## tetragonal TiNb₁₀Cu (#129)
r²SCAN results
heat of formation: -0.01 eV per atom

## trigonal In(SH)S (#156)
r²SCAN results
heat of formation: -0.49 eV per atom